r2SCAN+rVV10 predicts that tetragonal Co8Pt(100) surface in #139 has a surface energy σ of 2.8 J/m^2.
DFT-r2SCAN predicts that tetragonal Cu5Sn7(101) surface in #107 has a surface energy σ of 0.5 J/m^2.
r2SCAN+rVV10 predicts that trigonal Sc6O(2-1-11) surface in #162 has a surface energy σ of 1.4 J/m^2.
DFT-r2SCAN predicts that rhombohedral ThSc2Fe9(11-26) surface in #166 has a surface energy σ of 2.0 J/m^2.
DFT-r2SCAN gives rhombohedral Sm2FeIr3(11-26) surface in #166 a surface energy σ of 1.9 J/m^2.
DFT-r2SCAN gives hexagonal SrLaPt8B2(0001) surface in #191 a surface energy σ of 1.6 J/m^2.
DFT-r2SCAN gives double perovskite Ba2MgUO6(110) surface a surface energy σ of 1.0 J/m^2.
r2SCAN+rVV10 predicts that monoclinic La2Co(10-1) surface in #12 (spin polarization neglected) has a surface energy σ of 0.9 J/m^2.
DFT-r2SCAN predicts that monoclinic Sc3TeS(10-2) surface in #11 has a surface energy σ of 0.9 J/m^2.
DFT-r2SCAN predicts that the (110) surface of Na3AlAs2 in Ibam has a surface energy σ of 0.5 J/m^2.
DFT-r2SCAN predicts that the (111) surface of Hf2TaSi2 in P4/mbm has a surface energy σ of 2.5 J/m^2.
r2SCAN+rVV10 predicts that cubic ordered CdTe0.875Se0.125(100) surface in #216 has a surface energy σ of 0.5 J/m^2.
DFT-r2SCAN predicts that the (102) surface of ScNbP in Pnma has a surface energy σ of 2.0 J/m^2.
DFT-r2SCAN gives the (101) surface plane of triclinic Na4PbO4 (sodium orthoplumbate) in #2 a surface energy σ of 0.5 J/m^2.
r2SCAN+rVV10 predicts that tetragonal Cs3PdBr5(110) surface in #127 has a surface energy σ of 0.2 J/m^2.
DFT-r2SCAN gives monoclinic Cs2Mg3SnP4(100) surface in #8 (remark: may be polar) a surface energy σ of 0.4 J/m^2.